Calculated properties

PtBiSb [P213, cubic]; r²SCAN+rVV10; B_0: 109 GPa
Fe3Ni2Cu3 [P4/mmm]; r2SCAN (remark: the magnetic order is undecided); net magnetization: 1.3 μB per atom
alpha-nitrogen trifluoride [Pnma, orthorhombic]; HSE06; theoretical direct gap E_g^dir: 8.95 eV
MgCuSn [Pnma, orthorhombic]; r²SCAN, from the optical spectrum; intraband plasma frequency: 5.79 eV